Si(110) surface with all other sites capped by H, band of the wag of GeH2 bonded to Ge and Si (mixed with the bend of SiH bonded to three Si; one mode per cell) at the reacting site after the step Ge2H6(g) → Ge2H5* + H* (at two bonded surface atoms (bare Si and bare Si)), A_cell = 1.3 nm² / GGA-PBEsol (remark: the product may have lower forms) / wave number (harmonic): 585 cm^-1
α-cristobalite SiO2(101) surface with 4.9 single silanol groups per nm², band of the Si-O stretch of OH bonded to Si (mixed with the bend of OH bonded to Si; motion of the slab's own bonds; 7 modes per cell) at the reacting site after the step O-MoOCl3* + NH3 → O-MoOCl2(NH2)* + HCl (earlier: MoOCl4 binds at O-H and loses Cl as HCl), A_cell = 1.6 nm² / r2SCAN+rVV10 (remark: such values missed their lab check in r2SCAN+rVV10; the product may have lower forms) / ω_harm (intensity-weighted mean): 910 cm^-1 / harmonic frequency with H replaced by D: 915 cm^-1
Br-modified a-HfO2 (O → 2 Br, 0.8 per nm²), initially bare, recoil ejection of Br from the surface, single recoil event of 6.696 eV, Br knocked outward at 0° to the surface normal, starting 0.40 Å below the highest atom, 2 Br-Hf bonds to the substrate, 1.19 nm² supercell at 0 K / r2SCAN molecular dynamics (remark: the fragment may still share charge with the slab where its flight was stopped; a learned potential made the glass) / potential energy change at 14.34 fs: 0.63 eV / potential energy change at 26.45 fs: 1.42 eV / potential energy change at 42.26 fs: 2.30 eV / potential energy change at 59.65 fs: 3.01 eV / potential energy change at 77.65 fs: 3.57 eV / potential energy change at 95.65 fs: 4.00 eV
tetragonal (P42/nmc) Hf0.75Zr0.25O2 with Si on 6.25% of the cation sites, stress-free, one quasi-random Hf23Zr7Si2O64 cell / r2SCAN+rVV10 (remark: not checked against measurements; the tetragonal cell is distorted, and is tetragonal only on average) / theoretical E_gap (counting any defect levels): 4.81 eV